crystal & space group & theory & palladium 4d occupation number per atom & centre of gravity of the occupied Pd 4d states with respect to the Fermi energy [eV] & bismuth 6s occupation number per atom & centre of gravity of the occupied Bi 6s states with respect to the Fermi energy [eV] & bismuth 6p occupation number per atom & centre of gravity of the occupied Bi 6p states with respect to the Fermi energy [eV] \\
\hline
palladium bismuth selenide (Pd8Bi4Se) & Pmm2, no. 25 & r²SCAN & 9.4 & -2.70 & 1.8 & -11.03 & 3.0 & -3.73 \\